Q: What does r2SCAN+U give for Bi2ZnVO6 (P4mm)?
A: The ab-plane hole mass is 2.9 m_0.

Q: What does r2SCAN meta-GGA give for Ba$_3$Gd(BO$_3$)$_3$ (R$\bar{3}$)?
A: The ab-plane hole mass is 7.3 m_0 and the hole effective mass along the c axis is 4.8 m_0.

Q: What does r2SCAN+rVV10 give for K3Pr2AcS6 (C2/m)?
A: The a-axis hole effective mass is 1.1 m_0, the hole effective mass along [010] is 1.1 m_0 and the hole effective mass m$_h$* normal to the (001) plane is 3.3 m_0.

Task: estimate the r2SCAN meta-GGA result for Cr$_2$VSe$_4$ (C2/m).
Answer: effective hole mass m$_h$ along the reciprocal axis a* 1.0 m_0, hole effective mass along [010] 1.0 m_0 and hole effective mass along the c axis 1.6 m_0

Task: estimate the r2SCAN meta-GGA result for KScO$_2$ (R$\bar{3}$m).
Answer: ab-plane hole mass 1.2 m_0 and hole effective mass along the c axis 8.5 m_0

Task: estimate the r2SCAN+U result for Li$_2$Fe$_3$(P$_2$O$_7$)$_2$ (P2$_1$/c).
Answer: hole effective mass along [010] 14 m_0

Task: estimate the r2SCAN meta-GGA result for LaGaO$_2$S (P4mm).
Answer: ab-plane hole mass 1.1 m_0 and hole effective mass along the c axis 31 m_0

Task: estimate the r2SCAN+rVV10 result for KLi$_2$Br$_3$ (Immm).
Answer: hole effective mass along [010] 0.71 m_0, hole effective mass along the c axis 1.3 m_0 and a-axis hole effective mass 2.8 m_0

Task: estimate the r2SCAN+rVV10 result for NaTcCl$_4$ (P$\bar{1}$).
Answer: effective hole mass along a direction tilted 22° from the normal to the b–c plane 2.6 m_0, m* of holes at 25° from the normal to (001) 4.7 m_0 and effective hole mass along a direction 17 degrees from the crystallographic b axis 19 m_0

Q: What does r2SCAN+rVV10 give for C$_4$H$_5$GdN$_2$O$_7$S (P2$_1$/c)?
A: The hole effective mass along [010] is 1.3 m_0 and the hole effective mass along the c axis is 2.8 m_0.

Task: estimate the r2SCAN+rVV10 result for Na$_3$PrNd$_2$Te$_6$ (C2/m).
Answer: hole effective mass along [010] 0.61 m_0, a-axis hole effective mass 0.61 m_0 and hole effective mass m$_h$* normal to the (001) plane 0.99 m_0

Q: What does r2SCAN+rVV10 give for Na$_2$CaCdSb$_2$ (Pmc2$_1$)?
A: The a-axis hole effective mass is 0.17 m_0, the hole effective mass along the c axis is 0.88 m_0 and the hole effective mass along [010] is 8.4 m_0.

Task: estimate the r2SCAN meta-GGA result for Rb$_3$Lu(BO$_3$)$_2$ (P$\bar{3}$m1).
Answer: ab-plane hole mass 1.6 m_0

Task: estimate the r2SCAN+rVV10 result for Ag$_2$RuO$_2$F$_4$ (C2/m).
Answer: hole mass 7° off the c-axis 1.3 m_0, hole effective mass along [010] 3.3 m_0 and effective hole mass along a direction tilted 7° from the normal to the b–c plane 12 m_0

Q: What does r2SCAN meta-GGA give for Li$_4$BiSc$_3$S$_8$ (R$\bar{3}$m)?
A: The ab-plane hole mass is 0.68 m_0 and the hole effective mass along the c axis is 1.6 m_0.

Q: What does r2SCAN meta-GGA give for LiTlPbO$_4$ (Imma)?
A: The hole effective mass along [010] is 0.88 m_0, the hole effective mass along the c axis is 18 m_0 and the a-axis hole effective mass is 25 m_0.